Computed values

## Sc₂FeVO₆ (R3)
r²SCAN results
mass density: 4.494 g/cc
average nearest-neighbor distance: 1.986 Å
unit-cell edge length a: 5.195 Å
c: 13.88 Å
average Fe-site bond length (6 nearest neighbors): 2.064 Å

## Sr₄Zn₃Si (Pmm2)
r²SCAN results
mass density: 3.898 g/cc
average nearest-neighbor distance: 2.940 Å
unit-cell edge length a: 4.422 Å
b-axis length: 4.668 Å
c: 11.86 Å
average Zn-site bond length (2 nearest neighbors): 2.566 Å